EuYbH2Br2 (P4mm) was studied in r²SCAN, where its main component V_zz of the EFG tensor at Eu equals 5.55 ×10²¹ V/m², its europium electric field gradient (EFG) asymmetry parameter equals 0.00, its absolute value of eQV_zz/h at the europium nucleus equals 121 MHz, its highest Eu NQR frequency equals 36.3 MHz, its main component V_zz of the EFG tensor at H equals 0.023 ×10²¹ V/m² and its hydrogen electric field gradient (EFG) asymmetry parameter equals 0.82.